Hf2CrPd (P4/mmm) | DFT (r2SCAN) | site moments (Hf) -0.20 μB | site moments (Cr) 1.71 μB
TlMnCrO6 (C2, no. 5) | r2SCAN+U | site moments (Mn) 2.58 μB | site moments (Cr) 1.20 μB
Ba4NpSe6 (R-3c, no. 167) | r2SCAN+rVV10 | site moments (Np) 3.04 μB | site moments (Se) -0.04 μB
FePd5 (Cmmm, no. 65) | DFT (r2SCAN) | site moments (Fe) 3.59 μB